Q: What does r²SCAN give for SmZrF$_7$ (P2$_1$/c, monoclinic)?
A: The bulk over shear modulus is 1.49, the longitudinal sound speed is 4.48 km/s, the transverse sound speed is 2.67 km/s, the mean sound speed is 2.95 km/s, the Debye temperature is 350 K and the minimum lattice thermal conductivity is 0.87 W/(m K).

Q: What does r²SCAN give for ZnGaON (Pmc2$_1$, orthorhombic)?
A: The shear modulus is 72.0 GPa, the Young's modulus is 189 GPa, the Poisson ratio is 0.31, the density is 5.89 g/cm³, the hydrostatic bulk modulus is 167 GPa and the universal anisotropy index is 0.14.

Task: estimate the r2SCAN+rVV10 result for CuGaTeSe (I212121).
Answer: shear modulus 29.5 GPa, Young's modulus 76.7 GPa, Poisson ratio 0.30, density 5.84 g/cm³, hydrostatic bulk modulus 64.1 GPa and universal anisotropy index 0.76

Q: What does r2SCAN+rVV10 give for CH$_5$NTeZn (Pbca, orthorhombic)?
A: The energy above hull is 36 meV/atom, the cohesive energy is 3.47 eV/atom, the density is 3.40 g/cm³ and the formation energy with spin-orbit coupling is -0.315 eV/atom.